DFT results

bare RuAl(110) surface, Co atom (bonded to 5 C, and to 2 Al and 2 Ru of the surface) of intact adsorbed CoCp2, coverage 1.00 per nm² / r2SCAN ΔSCF on r2SCAN+rVV10 geometries (remark: its lab check passed, but had no case like this; partly dissociated, with a bond stretched by over 18%; may be in another magnetic state; its calibration, in a metal, may not carry over; at best metastable, as a reacted form is lower; less sure for a transition metal in a compound) / E_B(Co 2p3/2) (E_F = 0, calibrated to one experimental line) 777.89 eV
clean c-TaN(100) with a distorted structure, Co atom (bonded to 4 C, and to N and 2 Ta of the surface) of intact adsorbed CoCp2, coverage 0.65 per nm² / PBEsol ΔSCF on r2SCAN+rVV10 geometries (remark: its lab check passed, but had no case like this; the thin slab distorts; the surface is metastable, as it has a lower form; partly dissociated, with a bond stretched by over 18%; the slab is probably too thin, so it may be 0.4 eV off; its calibration, in a metal, may not carry over; less sure for a transition metal in a compound) / E_B(Co 2p3/2) (E_F = 0, calibrated to one experimental line) 778.05 eV
Rh(111) (clean surface), Co atom (bonded to 3 C and Co, and to Rh of the surface) of intact adsorbed dicobalt hexacarbonyl tert-butylacetylene, coverage 1.01 per nm² / r2SCAN ΔSCF on r2SCAN+rVV10 geometries (remark: its lab check passed, but had no case like this; partly dissociated, with a bond stretched by over 18%; its calibration, in a metal, may not carry over; at best metastable, as a reacted form is lower; less sure for a transition metal in a compound) / E_B(Co 2p3/2) (E_F = 0, calibrated to one experimental line) 778.68 eV